| crystal | symmetry | functional | volume [Å³ per atom] |
|---|---|---|---|
| GaCs3O3 | No. 14 | r²SCAN | 23.7 |